The initial uptake of tetrakis(ethylmethylamido)hafnium with no inhibitor on bare Cu(111) versus amorphous SiO2 with 4.1 Si-CH3 per nm² (P<sub>prec</sub> = 10 Pa) was studied in transition-state theory on r2SCAN+rVV10 (no better than guessing on published processes) (remark: this method missed its lab check on sticking probabilities; first steps on ideal surfaces, not a film's selectivity; one patch of a glass that a learned potential made; the slab may have a lower form; this approach missed its lab check on selectivity; uptake on Cu(111) may be too high; uptake on methylated SiO2 is rough), where its log10 of the uptake rate on Cu(111) over that on methylated SiO2 (150 °C) equals 23.2, its log10 of the uptake rate on Cu(111) over that on methylated SiO2 (250 °C) equals 21.1 and its log10 of the uptake rate on Cu(111) over that on methylated SiO2 (350 °C) equals 19.7.